Computed values

Within DFT-r2SCAN, Rb3MgH5 (No. 140) is found to have a density of 2.48 g/cm³, an energy above competing phases of 15 meV/atom and a cohesive energy of 2.03 eV/atom.
NbPdSi (No. 62) was studied in DFT-r2SCAN, where its density equals 8.36 g/cm³, its energy above competing phases equals -19 meV/atom, its cohesive energy equals 5.78 eV/atom and its states at Fermi level equals 0.55 per eV per atom.
Within DFT-r2SCAN, DyGa3 (No. 221) is found to have a density of 8.15 g/cm³, an energy above competing phases of 33 meV/atom and a states at Fermi level of 0.42 per eV per atom.
NdMg (Pm-3m) was studied in r2SCAN+rVV10, where its density equals 4.80 g/cm³, its energy above competing phases equals -15 meV/atom and its states at Fermi level equals 1.05 per eV per atom.
Within DFT-r2SCAN, NaGeBO4 (No. 82) is found to have a density of 3.55 g/cm³, an energy above competing phases of 6 meV/atom and a cohesive energy of 5.40 eV/atom.
gamma-Nb4N3 (No. 139) was studied in r2SCAN+rVV10, where its density equals 8.30 g/cm³, its energy above competing phases equals 76 meV/atom, its cohesive energy equals 7.13 eV/atom and its states at Fermi level equals 0.35 per eV per atom. Experiment gives NbN0.75 (alloy, tetragonal, I4/mmm) a density of 8.32 g/cm³ (300 K, 42.9 at.% N).
Within r2SCAN+rVV10, VNiAs (No. 62) is found to have a density of 7.81 g/cm³, an energy above competing phases of -29 meV/atom, a cohesive energy of 4.82 eV/atom and a states at Fermi level of 0.42 per eV per atom.
HfZr2N (No. 20) was studied in DFT-r2SCAN, where its density equals 8.65 g/cm³, its energy above competing phases equals 1 meV/atom, its cohesive energy equals 6.69 eV/atom and its states at Fermi level equals 0.34 per eV per atom.
SiS (silicon monosulfide) (No. 36) was studied in r2SCAN+rVV10, where its density equals 2.26 g/cm³, its energy above competing phases equals 75 meV/atom and its cohesive energy equals 4.43 eV/atom. When SiS (phase not stated) is measured, the density is 1.85 g/cm³.
BeZnGe2As4 (No. 82) was studied in DFT-r2SCAN, where its density equals 5.10 g/cm³, its energy above competing phases equals 9 meV/atom and its cohesive energy equals 3.29 eV/atom.
Within DFT-r2SCAN, Sr2Cu3O4Cl2 (No. 139) is found to have a density of 4.40 g/cm³, an energy above competing phases of 23 meV/atom and a cohesive energy of 4.43 eV/atom.
NaYSe2 (No. 166) was studied in DFT-r2SCAN, where its density equals 4.39 g/cm³, its energy above competing phases equals -147 meV/atom and its cohesive energy equals 4.57 eV/atom.
Within DFT-r2SCAN, Dy3Pt5Ga6 (No. 59) is found to have a density of 12.53 g/cm³, an energy above competing phases of -11 meV/atom and a states at Fermi level of 0.48 per eV per atom.
Within r2SCAN+rVV10, LiSrSb2 (No. 62) is found to have a density of 4.92 g/cm³, an energy above competing phases of 84 meV/atom, a cohesive energy of 3.07 eV/atom and a states at Fermi level of 0.27 per eV per atom.
Sr2F5 (No. 160) was studied in DFT-r2SCAN, where its density equals 4.49 g/cm³, its energy above competing phases equals 56 meV/atom and its cohesive energy equals 4.73 eV/atom.
TlLaS2 (R-3m) was studied in r2SCAN+rVV10, where its density equals 5.86 g/cm³, its energy above competing phases equals 8 meV/atom and its cohesive energy equals 4.92 eV/atom.
Within r2SCAN+rVV10, Ca3Nb6O11 (No. 164) is found to have a density of 5.41 g/cm³, an energy above competing phases of 90 meV/atom and a cohesive energy of 6.73 eV/atom.
BiSb (bismuth antimonide) (No. 160) was studied in r2SCAN+D4, where its density equals 8.21 g/cm³ and its energy above competing phases equals -9 meV/atom. Experiment gives BiSb (R-3m) a density of 8.392 g/cm³ (284.15 K, specific gravity of Bi-Sb alloy).
Within DFT-r2SCAN, Co3Ge2Si (No. 1) is found to have a density of 8.42 g/cm³, an energy above competing phases of 79 meV/atom, a cohesive energy of 4.58 eV/atom and a states at Fermi level of 0.20 per eV per atom.
Rb3CuTe2 (No. 167) was studied in r2SCAN+rVV10, where its density equals 3.59 g/cm³, its energy above competing phases equals 57 meV/atom and its cohesive energy equals 2.84 eV/atom.
Within DFT-r2SCAN, FeB-type manganese monoboride is found to have a density of 6.55 g/cm³, an energy above competing phases of -80 meV/atom, a cohesive energy of 5.16 eV/atom and a states at Fermi level of 0.20 per eV per atom. In experiments on MnB (Pnma), the density is 6.32 g/cm³ (X-ray).
ErBi2O4I (No. 123) was studied in r2SCAN+rVV10, where its density equals 8.98 g/cm³ and its energy above competing phases equals -59 meV/atom.
SiSb (No. 12) was studied in r2SCAN+D4, where its density equals 4.40 g/cm³ and its energy above competing phases equals 102 meV/atom.
Within DFT-r2SCAN, Ni3AlO6 (No. 146) is found to have a density of 5.61 g/cm³, a cohesive energy of 5.05 eV/atom and a states at Fermi level of 0.39 per eV per atom.